compound & symmetry & case & lab value & functional & remark & result \\
\hline
Cd$_{2}$STe & Pm & lithium dopant on a cadmium site (LiCd) (site 4 of 6), 1/12 substitution & - & HSE06 & - & theoretical widest gap in the density of states around E$_{F}$ 1.012 eV; theoretical HOMO-LUMO energy gap ΔE$_{HL}$ 0.000 eV \\
MnRhCoGe & F-43m & Pd substituting for Rh, 1 in 8 & - & PBEsol & - & lattice parameter a 5.858 Å; mean dopant-site bond length (CN = 8) 2.560 Å; relative change in mean atomic volume 0.570 % \\
CrMoCN & P$\bar{3}$m1 & - & - & PBEsol & - & V/N 9.0 Å³/atom \\
linzhiite (FeSi$_{2}$) & - & platinum dopant on a silicon site (PtSi), 1/16 substitution & - & r2SCAN+SOC & - & density of states within about 0.4 eV of the Fermi energy 0.300 states/eV per atom \\
Pt$_{4}$NiAg & P4/mmm & - & - & HSE06 & - & net magnetic moment μ 0.33 μB/atom \\
MgHgSe$_{2}$ & Pna2$_{1}$ & (1 0 0) face, 7.4 Å thick & - & r²SCAN & - & E$_{surf}$ 0.30 J/m² \\
Sc$_{2}$Ni$_{6}$Si & - & (100)-oriented film, ≈8-Å-thick layer with the outermost Ni substituted by Pt, indices in the ordered crystal's lattice basis & - & GAM & - & density of states within about 0.2 eV of the Fermi energy 0.563 states/eV per atom \\
Ca$_{2}$Ir$_{2}$GaSi & P4mm & neutral hydrogen in an interstitial position (H$_{i}$), 24-atom simulation cell & - & r2SCAN+D3(BJ) & - & density of states within about 0.4 eV of the Fermi energy 0.324 states/eV per atom \\
Ni$_{8}$N & Fm$\bar{3}$m & (1 1 1) face, 4.1 Å thick & - & HISS & - & theoretical electronic band gap 0.00 eV \\
RbHgF$_{2}$Br & P2$_{1}$/m & - & - & LDA & doubtful & harmonic average of the effective mass of holes over crystal directions 5.665 m_e \\
PdAu$_{3}$Sn$_{6}$ & P3m1 & - & - & PET-OMat-S (machine-learned potential) & - & elastic tensor component C$_{44}$ 13.56 GPa; Poisson's ratio (Voigt–Reuss–Hill average) 0.420; polycrystalline longitudinal elastic wave velocity v$_{l}$ 2.920 km/s; transverse wave speed c$_{T}$ in a polycrystalline solid 1.084 km/s; Debye temperature from elastic constants 126.5 K \\
AlGa$_{3}$S$_{4}$I$_{4}$ & Cm & - & - & HSE06+D3(BJ) & - & harmonic average of the effective mass of holes over crystal directions 0.718 m_e; Voigt–Reuss–Hill shear modulus 14.15 GPa; polycrystalline Young's modulus (Hill) 34.90 GPa; Γ-point frequency of the computational cell's topmost phonon branch 439.9 1/cm; ΔE$_{mix}$ vs. Pmn21 GaSI and Pmn21 AlSI 0.507 meV/atom; Poisson's ratio (Voigt–Reuss–Hill average) 0.233 \\
HfSn4Se10 & P-3m1 & Bi substituting for Sn (site 1 of 2), 8.33% Bi & - & r2SCAN+D3(BJ) & - & lattice parameter a 3.820 Å; lattice constant c 31.17 Å; mean dopant-site bond length (CN = 6) 2.839 Å; relative change in mean atomic volume 0.731 % \\
K3NiO2 & P42/mnm & - & - & r²SCAN & - & theoretical widest gap in the density of states around E$_{F}$ 0.836 eV; theoretical HOMO-LUMO energy gap ΔE$_{HL}$ 0.836 eV \\
Ca$_{3}$Pd$_{2}$ & R$\bar{3}$ & - & - & r2SCAN+SOC & - & density of states within about 0.4 eV of the Fermi energy 0.406 states/eV per atom \\
Hf$_{4}$NiSn & P4/mcc & (1 0 1) face, 8.4 Å thick & - & r2SCAN+rVV10 & - & density of states within about 0.2 eV of the Fermi energy 1.042 states/eV per atom \\
La$_{5}$Pb$_{3}$S & P6$_{3}$/mcm & neutral sulfur self-interstitial (S$_{i}$), 36-atom simulation cell & - & PBEsol & - & density of states within about 0.4 eV of the Fermi energy 0.707 states/eV per atom \\
FeAl$_{6}$ & Cmcm & arsenic dopant on an aluminum site (AsAl) (site 3 of 3), 1/24 substitution & - & r²SCAN & - & lattice parameter a 7.407 Å; b-axis length 6.376 Å; lattice constant c 8.747 Å; mean dopant-site bond length (CN = 11) 2.817 Å; relative change in mean atomic volume 0.597 % \\
Ti$_{2}$Nb$_{2}$CN$_{3}$ & C2/m & (0 1 0) face, 6.1 Å thick & - & HSE06 & - & theoretical electronic band gap 0.00 eV \\
YZn4Ga2 & Cmmm & (100) surface, 10.1 Å film & - & PBEsol & - & E$_{surf}$ 1.25 J/m² \\
CdZn$_{5}$S$_{6}$ & R3 & neutral hydrogen in an interstitial position (H$_{i}$), 24-atom simulation cell & - & HSE12 & doubtful & theoretical widest gap in the density of states around E$_{F}$ 1.546 eV \\
Co2Pt2Ni3 & R3m & (11-20) surface, 3.9 Å film & - & PBEsol & - & net magnetic moment μ 1.01 μB/atom \\
Ba5Nb4O15 & P-3m1 & - & - & r2SCAN+rVV10 & - & ΔE$_{f}$ -3.28 eV atom⁻¹ \\
In & P4132 & (001) surface, 6.0 Å film & In (I4/mmm): mean surface energy = 0.6 J/m² & SevenNet-l3i5 (machine-learned potential) & - & E$_{surf}$ 0.27 J/m² \\